{"formula": "monoclinic hafnium oxide", "sg": "#14", "case": "Al-for-Hf substitution, in the q = +1 charge state", "xc": "DFT-r2SCAN", "distance from Al to O (the 4th nearest O) [Å]": 1.92, "stretching force constant between Al and O (the 4th nearest O) [eV/Å²]": 3.1, "distance from Al to O (the 5th nearest O) [Å]": 1.99, "stretching force constant between Al and O (the 5th nearest O) [eV/Å²]": 0.0, "distance from Al to O (the 6th nearest O) [Å]": 2.42, "stretching force constant between Al and O (the 6th nearest O) [eV/Å²]": -3.7}